Computed values

## a bilayer of GaSe-type GaInS2 (S-Ga-In-S from the bottom) in AbbA CbbC stacking, sites lettered from the bottom, anions in capitals
r2SCAN+rVV10 results
remark: not checked against measurements
energy relative to AbbA BaaB stacking: 3.91 meV per unit cell
electrostatic potential step (vacuum above minus below): -792.6 mV
electron transfer from the lower layer to the upper: -0.42 ×10¹² cm⁻²

## a bilayer of GaSe-type Ga2SSe (S-Ga-Ga-Se from the bottom) on GaSe-type Ga2SSe (Se-Ga-Ga-S from the bottom) in AbbA CbbC stacking, sites lettered from the bottom, anions in capitals
optB86b-vdW results
remark: not checked against measurements; sensitive to the choice of valence shells
energy relative to AbbA BaaB stacking: -3.75 meV per unit cell
interlayer spacing between the facing atomic planes: 3.052 Å

## antiparallel bilayer of GaSe-type GaTe midway between AbbA BaaB and AbbA CbbC stacking, stacking notation starts at the bottom, capitals mark anions
HSE06-D3(BJ) on r2SCAN+rVV10 geometries results
remark: not checked against measurements; sensitive to the layer spacing, which this method didn't relax
energy relative to AbbA BaaB stacking: 27.80 meV per unit cell

## an antiparallel bilayer of GaSe-type InS in AbbA CbbC stacking, sites lettered from the bottom, anions in capitals
r2SCAN+rVV10 results
remark: not checked against measurements
energy relative to AbbA BaaB stacking: 4.90 meV per unit cell

## antiparallel bilayer of GaSe-type AlTe in AbbA AccA stacking, stacking notation starts at the bottom, capitals mark anions
r2SCAN+rVV10 results
remark: not checked against measurements
energy relative to AbbA BaaB stacking: 74.56 meV per unit cell
interlayer spacing between the facing atomic planes: 4.352 Å

## bilayer of GaSe-type Ga2SeTe (Se-Ga-Ga-Te from the bottom) on GaSe-type Ga2SeTe (Te-Ga-Ga-Se from the bottom) midway between AbbA BaaB and AbbA CbbC stacking, stacking notation starts at the bottom, capitals mark anions
rev-vdW-DF2 results
remark: not checked against measurements; sensitive to the choice of valence shells
energy relative to AbbA BaaB stacking: 11.92 meV per unit cell
interlayer spacing between the facing atomic planes: 3.275 Å